We ran DFT-PBEsol on N substituting for O in HfO2 (Pbcn) (1 in 16) and found that its total magnetization of the cell is 1 μB and its largest local spin magnetic moment μ_spin is 0.624 μB.

We ran PBEsol+SOC on V substituting for Ti in TiCu2Al (Fm-3m) (25% V) (remark: doubtful) and found that its total magnetization of the cell is 2.114 μB.